Simulation summary

According to r2SCAN + T-matrix and Boltzmann transport, Ta_{In} in GaInO4Zn [R3m, rhombohedral] (ordered model, charge +2, no free-carrier scattering, 1e20 defects/cm³, 300 K, relaxation-time approximation) (remark: this method missed its lab check on dopants that give free carriers; the defect's scattering is probably a little low; the real, disordered material conducts heat much less well) has a Λ_ph at 50% cumulative κ_ph of 200 nm.